GaZn$_2$NaSe$_4$ in #121 by r2SCAN+rVV10 shifted to the HSE06 gap → theoretical blueshift of the absorption onset from the bandgap 0.11 eV, direct absorption onset at α = 10 μm⁻¹ 3.59 eV, linear absorption coefficient (direct transitions, 589 nm) 0.00 per μm, photovoltaic efficiency limit of a 0.5 μm film from direct optical transitions 11.8 %
Mn$_2$NiO$_4$ in #43 by r2SCAN+U → ΔE to next VB (same spin) 0.18 eV
CaAu2Sb in Pmmm, 121Sb Mössbauer spectrum by DFT (r2SCAN) → Sb IS vs. InSb -0.19 mm/s, signed quadrupole coupling constant (QCC) of Sb 6.92 mm/s, main component V$_{zz}$ of the EFG tensor at Sb -15.8 ×10²¹ V/m², antimony electric field gradient (EFG) asymmetry parameter 0.59
omega-Fe in P6/mmm by DFT (r2SCAN) → E$_f$ 0.14 eV per atom
TiKS$_2$ in #166 by DFT (r2SCAN) → maximum integrated spin magnetization within an atomic sphere 0.78 μ_B
Co$_4$Ca$_3$P$_4$ in #217 by DFT (r2SCAN) → 3d-projected electron count per Co site in the occupied bands 8.0, band center ε_3d − E$_F$ of occupied Co states -2.17 eV, 3p-projected electron count per P site in the occupied bands 4.1, band center ε_3p − E$_F$ of occupied P states -4.33 eV
W$_2$CuHoO$_8$ in #13 by DFT (r2SCAN) → electron effective mass m$_n$* (density of states) 4.3 mₑ, effective density of states in the conduction band at 300 K 2.3e+20 per cm³, CB1–CB2 separation 0.00 eV, hole effective mass m$_p$* 3.1 mₑ, valence-band density-of-states effective mass 3.3 mₑ, 300 K effective density of valence-band states N$_V$ 1.5e+20 per cm³
Bi$_{14}$Cd$_8$Ba$_{11}$ in #12 by r2SCAN+rVV10 → Bader volume averaged over Ba sites 30.3 Å^3, Bader volume averaged over Cd sites 26.6 Å^3, Bader volume averaged over Bi sites 45.9 Å^3
YScRuRh in P4mm by DFT (r2SCAN) → free-carrier plasma frequency 5.51 eV, root mean square (RMS) electron velocity on the Fermi surface 6.67 ×10⁵ m/s, ρ$_{0λ}$ product 11.6 ×10⁻¹⁶ Ω m², minimum unscreened plasma frequency 5.41 eV, largest principal plasma frequency 5.71 eV, ρ × λ (best axis) 11.1 ×10⁻¹⁶ Ω m²
ordered Hf$_{0.5}$Ti$_{0.5}$Zn$_3$ in #187 by DFT (r2SCAN) → free-carrier plasma frequency 4.03 eV, root mean square (RMS) electron velocity on the Fermi surface 4.25 ×10⁵ m/s, ρ$_{0λ}$ product 14.6 ×10⁻¹⁶ Ω m², minimum unscreened plasma frequency 3.88 eV, largest principal plasma frequency 4.11 eV, ρ × λ (best axis) 14.5 ×10⁻¹⁶ Ω m²
Ba2Pd2Ge in Fdd2 by DFT (r2SCAN) → small-sphere absorption in water over the 400–700 nm range 21 μm²/μm³, small-sphere absorption in water over the 700–1350 nm range 4.1 μm²/μm³
CaAuGaAl in Cmc21 by DFT (r2SCAN) → color coordinate L* 79, CIELAB a* (+ red, − green) 2, CIELAB b* -2, chroma (C*$_{ab}$) 3
ZrUPN$_2$ in #156 by hybrid DFT (HSE06) → theoretical VBM–CBM gap 0.00 eV
Mn$_2$Pb$_2$O$_5$ in #62 by r2SCAN+U shifted to the HSE06 gap → refractive index extrapolated to infinite wavelength 2.60, optical permittivity ε$_{opt}$ 6.78, real part of the complex refractive index at 589 nm 2.96, birefringence Δn at long wavelengths 0.060, Δn at 589 nm 0.052, direct absorption onset at α = 1 μm⁻¹ 1.94 eV
GaAg$_3$Mg$_2$ in #10 by DFT (r2SCAN) → 4d-projected electron count per Ag site in the occupied bands 9.8, band center ε_4d − E$_F$ of occupied Ag states -5.55 eV, 4s-projected electron count per Ga site in the occupied bands 1.5, band center ε_4s − E$_F$ of occupied Ga states -6.48 eV, 4p-projected electron count per Ga site in the occupied bands 2.9, band center ε_4p − E$_F$ of occupied Ga states -3.34 eV
Sn$_3$Sr$_9$N$_2$ in #164 by DFT (r2SCAN) → number of electrons outside the atoms per formula unit 0.41